First-principles data

Crystal & Case & Method & Remark & Core-level As 3d5/2 binding energy (from the vacuum level, calibrated to one measured line) [eV] \\
\hline
GaAs(100)-(2×2), ending in As dimers with one H each & surface As atom (bonded to H, As and 2 Ga; 0.4 Å below the surface's top heavy atom; one of 4 alike) & PBEsol ΔSCF on r2SCAN+rVV10 geometries & its lab check passed, but had no case like this; its calibration, in a metal, may not carry over & 46.25 \\